DFT results

Within AM05, Ni4Bi3AsP4 [P1, #1] is found to have a density of states within about 0.4 eV of the Fermi energy of 0.417 states/eV per atom.
Co2As [Pnma, #62] was studied in GGA-PBEsol, where its density of states within about 0.4 eV of the Fermi energy equals 0.925 states/eV per atom, its spin polarization near the Fermi level equals -14.97 % and its maximum spin magnetic moment on a single atom equals 0.226 Bohr magnetons.
TaMoC2 [P-6m2, #187] was studied in GGA-PBE, where its density of states within about 0.4 eV of the Fermi energy equals 0.505 states/eV per atom, its arithmetic mean of the Voigt and Reuss shear moduli equals 181.9 GPa, its E_VRH equals 458.3 GPa, its elastic constant C11 equals 540.7 GPa, its elastic constant C12 equals 208.4 GPa and its elastic constant C13 equals 148.8 GPa.
A neutral Ga vacancy in YGa2 [P6/mmm, #191] (simulation box of 24 atoms) was studied in DFT-LDA, where its density of states within about 0.4 eV of the Fermi energy equals 0.558 states/eV per atom.
LiPt6Cd [P4/mmm, #123] was studied in GGA-PBEsol, where its density of states within about 0.4 eV of the Fermi energy equals 0.719 states/eV per atom.
A neutral Si vacancy (site 4 of 4) in IrPt3Si4 [Pm, #6] (simulation box of 32 atoms) was studied in GGA-PBE, where its density of states within about 0.4 eV of the Fermi energy equals 0.249 states/eV per atom.
BaNbS3 [P6_3/mmc, #194] was studied in LAK (remark: doubtful: the average over energy may be far from the value at the Fermi level itself, and can even change the other way), where its density of states within about 0.4 eV of the Fermi energy equals 0.370 states/eV per atom.
Hf2TiN3 [I4/mmm, #139] was studied in GGA-PBE, where its density of states within about 0.4 eV of the Fermi energy equals 0.366 states/eV per atom.
1T-TiSe2 was studied in DFT-LDA, where its density of states within about 0.4 eV of the Fermi energy equals 0.335 states/eV per atom.
In3GaTe3Se [Immm, #71] was studied in GGA-PBEsol, where its density of states within about 0.4 eV of the Fermi energy equals 0.389 states/eV per atom.
Within r2SCAN meta-GGA, a neutral Bi vacancy (site 1 of 3) in PtBi2 [P31m, #157] (simulation box of 27 atoms) is found to have a density of states within about 0.4 eV of the Fermi energy of 0.401 states/eV per atom.
Within LAK, Cd substituting for In in Ir3In [Pm-3m, #221] (1 in every 8 substituted) is found to have a density of states within about 0.4 eV of the Fermi energy of 0.894 states/eV per atom.
Within GGA-PBE, ordered Si0.5Sn0.375Ge0.125 [P-43m, #215] is found to have a density of states within about 0.4 eV of the Fermi energy of 0.038 states/eV per atom, an arithmetic mean of the Voigt and Reuss shear moduli of 39.86 GPa, an E_VRH of 97.48 GPa, a maximum phonon frequency at Γ (simulation cell) of 347.4 cm^-1, a ΔE_mix vs. F-43m SiGe and F-43m SiSn of 23.84 meV per atom and an isotropic Poisson ratio (VRH) of 0.223.
Within vdW-DF-cx, Sn substituting for Zn in Zn2Al5 [C2/m, #12] (+1.5% (001) biaxial strain ({311} of the parent cubic lattice), 1 out of 10 replaced) is found to have a density of states within about 0.4 eV of the Fermi energy of 0.368 states/eV per atom.
Within GGA-PBE, Ti4CN3 [R-3m, #166] is found to have a density of states within about 0.4 eV of the Fermi energy of 0.376 states/eV per atom.
Within GGA-PBE, a neutral Fe vacancy in L10 FePd (+1.2% biaxial strain in the (001) plane, 32-atom supercell) is found to have a density of states within about 0.4 eV of the Fermi energy of 0.865 states/eV per atom, a spin polarization near the Fermi level of -64.22 %, a total spin moment per cell of 50.58 Bohr magnetons and a maximum spin magnetic moment on a single atom of 3.075 Bohr magnetons.